{"formula": "tetragonal Ni2HfSi2", "sg": "I4/mmm", "xc": "PW91", "density of states N(E) averaged over approximately E_F ± 0.2 eV [states/eV per atom]": 0.523}
{"formula": "tetragonal SnTiSr2O6", "sg": "P4mm", "case": "+1.5% (001) biaxial strain", "xc": "RPBE", "electron band mass [m_e]": 2.98}
{"formula": "cubic BiCuK2Cl6", "sg": "Fm-3m", "xc": "r²SCAN+D3(BJ)", "m_h* (harmonic average over directions) [m_e]": 0.514}
{"formula": "rhombohedral ZrHfAl4C5", "sg": "R3m", "xc": "DFT (PBE)", "remark": "without LO-TO splitting", "highest phonon wavenumber at q = 0 (without LO–TO splitting) [cm⁻¹]": 774}
{"formula": "orthorhombic Si2GeO6", "sg": "C222", "case": "-0.8% (001) biaxial strain", "xc": "PBE0@PBE", "theoretical E_g (direct) [eV]": 7.380}
{"formula": "orthorhombic Mo2S3Se", "sg": "Pmm2", "case": "+1.2% (010) biaxial strain", "xc": "GFN1-xTB (tight binding)", "remark": "doubtful: it relaxed to a cell whose proportions differ from the given one's by over 8%", "electron band mass [m_e]": 0.80}
{"formula": "Co2PdPtCu4", "sg": "P4mm", "xc": "DFT (PBE)", "density of states N(E) averaged over approximately E_F ± 0.2 eV [states/eV per atom]": 0.729, "spin polarization P close to the Fermi level [%]": -51.46, "maximum spin magnetic moment on a single atom [μ_B]": 1.826}
{"formula": "perovskite cesium calcium fluoride", "case": "+2% (001) biaxial strain", "xc": "DFT (PBE)", "remark": "doubtful", "m_h* (harmonic average over directions) [m_e]": 3.695}
{"formula": "tetragonal VZrF6", "sg": "I4/mmm", "xc": "DFT (PBEsol)", "bulk modulus K [GPa]": 88}
{"formula": "W3MoS8", "sg": "Imm2", "case": "-1% biaxial strain in the (010) plane", "xc": "PBE+D3(BJ)", "remark": "doubtful", "electron band mass [m_e]": 0.51}
{"formula": "InGaAlN3", "sg": "P3m1", "case": "+2.4% uniaxial strain along [0001]", "xc": "DFT (PBEsol)", "energy relative to the unstrained structure [meV per atom]": 7.047, "uniaxial stress (tension positive) [GPa]": 7.741}
{"formula": "trigonal HgCdMgSe3", "sg": "P3m1", "xc": "DFT (PBEsol)", "remark": "without LO-TO splitting", "highest phonon wavenumber at q = 0 (without LO–TO splitting) [cm⁻¹]": 282}
{"formula": "monoclinic Cd4SSe2Te", "sg": "Pm", "xc": "r2SCAN meta-GGA", "minimum first-shell coordination distance d_min of Se [Å]": 2.628, "longest Se–neighbour distance in the first coordination sphere [Å]": 2.694}
{"formula": "InGa2As3", "sg": "I-4m2", "case": "+1.2% biaxial strain in the (001) plane", "xc": "PET-OMAD-S (machine-learned potential)", "lowest optical-branch frequency at the BZ center (negative for an imaginary mode) [cm⁻¹]": 53.90}
{"formula": "rhombohedral NaPSeTe", "sg": "R3m", "xc": "DFT (PBEsol)", "theoretical E_g (direct) [eV]": 0.981}
{"formula": "cubic WMo7", "sg": "Im-3m", "xc": "r²SCAN+rVV10", "theoretical E_gap [eV]": 0.00}
{"formula": "tetragonal SnZnPbSe4", "sg": "I-4", "case": "+2% uniaxial deformation along [001], cell otherwise fixed", "xc": "DFT (PBEsol)", "energy relative to the unstrained structure [meV per atom]": 1.001, "uniaxial stress (tension positive) [GPa]": 0.604}
{"formula": "tetragonal ZnCdS2", "sg": "P-4m2", "xc": "AM05", "remark": "without LO-TO splitting", "highest phonon wavenumber at q = 0 (without LO–TO splitting) [cm⁻¹]": 305}
{"formula": "tetragonal NbGaCd2O6", "sg": "P4/mmm", "xc": "DFT (PBEsol)", "V/N [Å^3/atom]": 12.1}
{"formula": "RbF", "sg": "F-43m", "xc": "SCAN", "relative energy vs. the Pm-3m polymorph [meV per atom]": 73.39}
{"formula": "orthorhombic Pb2AsTaO6", "sg": "Amm2", "xc": "DFT (PBEsol)", "m_h* (harmonic average over directions) [m_e]": 0.336}
{"formula": "C54 titanium disilicide", "case": "[100] axis strained uniaxially by +2.4%", "xc": "DFT-LDA", "density of states N(E) averaged over approximately E_F ± 0.2 eV [states/eV per atom]": 0.352, "energy relative to the unstrained structure [meV per atom]": 7.096, "uniaxial stress (tension positive) [GPa]": 7.280}
{"formula": "orthorhombic MoTiSi4", "sg": "F222", "case": "[100] axis strained uniaxially by -1%", "xc": "DFT (PBEsol)", "longest Ti–neighbour distance in the first coordination sphere [Å]": 3.174, "strain averaged over the two transverse directions [%]": 0.168}
{"formula": "Y3AlN4", "sg": "C2/m", "xc": "WC", "theoretical E_gap [eV]": 0.40}
{"formula": "triclinic SnGa8GeO16", "sg": "P-1", "xc": "r2SCAN meta-GGA", "a-axis lattice constant [Å]": 6.116, "lattice parameter b [Å]": 6.294, "c [Å]": 8.044, "theoretical density [g cm⁻³]": 5.685, "average distance from each atom to its closest neighbor [Å]": 1.872, "minimum first-shell coordination distance d_min of Sn [Å]": 1.992}
{"formula": "NaCl-type zirconium monoarsenide", "case": "+1.5% (001) biaxial strain", "xc": "r2SCAN meta-GGA", "density of states N(E) averaged over approximately E_F ± 0.2 eV [states/eV per atom]": 0.515, "⟨v_F⟩ [10⁵ m/s]": 7.243}
{"formula": "Bi2MnTe4", "case": "sheet, biaxially strained in plane by +0.8%", "xc": "HSE06 hybrid DFT", "maximum spin magnetic moment on a single atom [μ_B]": 4.437}
{"formula": "BaTaNb2O6", "sg": "Cm", "xc": "DFT (PBE)", "density of states N(E) averaged over approximately E_F ± 0.2 eV [states/eV per atom]": 0.373}
{"formula": "rhombohedral Al2Mn3Ta3", "sg": "R3m", "xc": "DFT (PBEsol)", "remark": "doubtful: it includes the strain energy of another functional's geometry", "enthalpy of formation [eV per atom]": -0.11}
{"formula": "monoclinic ZnMnCd2Te4", "sg": "Cm", "xc": "DFT (PBE)", "V/N [Å^3/atom]": 33.4}
{"formula": "tungsten disulfide", "case": "sheet, biaxially strained in plane by +3%", "xc": "GFN1-xTB (tight binding)", "energy relative to the unstrained structure [meV per atom]": 22.04, "avg. in-plane σ_2D (tension > 0) [N/m]": 3.741}
{"formula": "GePbCSn", "sg": "P3m1", "xc": "DFT (PBEsol)", "density of states N(E) averaged over approximately E_F ± 0.2 eV [states/eV per atom]": 0.508, "⟨v_F⟩ [10⁵ m/s]": 6.646}